crystal	system	functional	remark	result
amorphous InGaZnO4 of low density (5.53 g/cm³)	O atom (bonded to 1 In and 2 Ga; 2.97 Å from the defect) at interstitial H (charge +1; as a hydroxyl; nearest metals In at 2.6 Å, Zn at 2.7 Å, In at 2.8 Å, Ga at 3.0 Å and In at 3.1 Å)	LAK on r²SCAN geometries	such values missed their lab check; a learned potential made the glass	¹⁷O quadrupole coupling constant (C_Q) 5.47 MHz
indium gallium oxide (amorphous, 3 In per 1 Ga)	O atom (bonded to 2 In and 1 Ga; to 3 In and 1 Ga without the defect; 2.91 Å from the defect) at an O vacancy (charge +2; the missing O was bonded to 3 In; nearest metals In at 2.3 Å, In at 2.4 Å, In at 2.5 Å, In at 2.8 Å and Ga at 3.7 Å)	LAK on r²SCAN geometries	such values missed their lab check; a learned potential made the glass	¹⁷O quadrupole coupling constant (C_Q) 4.10 MHz
amorphous InGaZnO_x (In/Ga/Zn molar ratio 1/2/1)	O atom (bonded to 2 In, 1 Ga and 1 Zn at 1.86 to 2.24 Å), defect-free, quenched sample 2	HSE06 on r²SCAN geometries	such values missed their lab check; a learned potential made the glass; the sign means little, as η is near 1	¹⁷O quadrupole coupling constant (C_Q) -2.51 MHz
indium zinc oxide (amorphous, 1 In per 3 Zn)	O atom (bonded to 1 In and 3 Zn; 3.68 Å from the defect) at interstitial H (charge +1; as a hydroxyl; nearest metals Zn at 2.4 Å, Zn at 2.4 Å, Zn at 2.5 Å, Zn at 2.9 Å and Zn at 2.9 Å)	DFT (r2SCAN)	such values missed their lab check; a learned potential made the glass	¹⁷O quadrupole coupling constant (C_Q) -1.95 MHz; asymmetry parameter of the nuclear quadrupole interaction 0.85
amorphous InGaZnO_x (In/Ga/Zn molar ratio 4/2/3)	O atom (bonded to 3 In and 1 Zn; 3.73 Å from the defect) at an O vacancy holding one H (charge -1; as H on metal; the missing O was bonded to 3 In and 1 Zn; nearest metals In at 1.9 Å, In at 2.2 Å, In at 2.2 Å, In at 2.4 Å and Zn at 2.9 Å)	HSE06 on r²SCAN geometries	such values missed their lab check; a learned potential made the glass; it may ionize in a larger cell; metals trap two of the electrons, and in HSE06 such forms are almost never as stable as charge +1	¹⁷O quadrupole coupling constant (C_Q) -1.85 MHz
amorphous In-Ga-Zn oxide (In:Ga:Zn = 1:4:1)	O atom (bonded to 3 Ga; 3.87 Å from the defect) at interstitial H (charge -1; as H on metal; nearest metals Ga at 1.6 Å, Ga at 1.7 Å, Ga at 2.9 Å, Ga at 3.1 Å and Ga at 3.2 Å)	DFT (r2SCAN)	such values missed their lab check; a learned potential made the glass; usually not the lowest form at this charge	¹⁷O quadrupole coupling constant (C_Q) 4.46 MHz; asymmetry parameter of the nuclear quadrupole interaction 0.53
amorphous InGaZnO_x (In/Ga/Zn molar ratio 1/1/2)	O atom (neighbours Ga at 1.84 Å (which has 4 O), Zn at 2.01 Å (3 O), Zn at 2.10 Å (4 O), In at 2.21 Å (6 O); 3.74 Å from the defect) at an O vacancy (charge +2; the missing O was bonded to 3 In and 1 Zn; nearest metals In at 2.1 Å, In at 2.2 Å, Zn at 2.4 Å, In at 2.8 Å and Zn at 3.5 Å)	HSE06 on r²SCAN geometries	such values missed their lab check; a learned potential made the glass; includes a lasting rearrangement of the glass; the sign means little, as η is near 1	¹⁷O quadrupole coupling constant (C_Q) 3.27 MHz; asymmetry parameter of the nuclear quadrupole interaction 0.99
indium gallium oxide (amorphous, 1 In per 2 Ga)	O atom (bonded to 1 In and 2 Ga; 3.44 Å from the defect) at interstitial H (charge -1; as a hydroxyl; nearest metals Ga at 2.4 Å, In at 2.5 Å, In at 2.8 Å, Ga at 2.9 Å and Ga at 3.0 Å)	LAK on r²SCAN geometries	such values missed their lab check; a learned potential made the glass; it may ionize in a larger cell; metals trap two of the electrons, and in HSE06 such forms are almost never as stable as charge +1	¹⁷O quadrupole coupling constant (C_Q) 4.67 MHz
amorphous InGaZnO_x (In/Ga/Zn molar ratio 1/3/2)	O atom (bonded to 1 In and 2 Ga at 1.87 to 2.20 Å), defect-free, quenched sample 1	DFT (r2SCAN)	such values missed their lab check; a learned potential made the glass	¹⁷O quadrupole coupling constant (C_Q) 4.89 MHz; asymmetry parameter of the nuclear quadrupole interaction 0.50
gallium zinc oxide (amorphous, 1 Ga per 2 Zn)	O atom (bonded to 2 Ga and 2 Zn at 1.89 to 2.12 Å), defect-free, quenched sample 1	HSE06 on r²SCAN geometries	such values missed their lab check; a learned potential made the glass	¹⁷O quadrupole coupling constant (C_Q) 1.29 MHz
amorphous InGaZnO_x (In/Ga/Zn molar ratio 2/1/1)	O atom (bonded to 1 In and 2 Ga at 1.87 to 2.15 Å), defect-free, quenched sample 7	r²SCAN with semicore states	such values missed their lab check; a learned potential made the glass	¹⁷O quadrupole coupling constant (C_Q) 6.14 MHz
amorphous InGaZnO_x (In/Ga/Zn molar ratio 3/1/2)	O atom (bonded to 1 In, 1 Ga and 1 Zn at 1.84 to 2.09 Å), defect-free, quenched sample 1	DFT (r2SCAN)	such values missed their lab check; a learned potential made the glass	¹⁷O quadrupole coupling constant (C_Q) 5.55 MHz; asymmetry parameter of the nuclear quadrupole interaction 0.58
Ga₂O₃ (amorphous)	O atom (of a hydroxyl; neighbours Ga at 1.84 Å (which has 4 O), Ga at 1.87 Å (5 O); H at 1.006 Å; 1.01 Å from the defect) at interstitial H (charge +1; as a hydroxyl; nearest metals Ga at 2.3 Å, Ga at 2.4 Å, Ga at 2.4 Å, Ga at 2.8 Å and Ga at 3.0 Å)	DFT (r2SCAN)	such values missed their lab check; a learned potential made the glass	¹⁷O quadrupole coupling constant (C_Q) 6.52 MHz; asymmetry parameter of the nuclear quadrupole interaction 0.41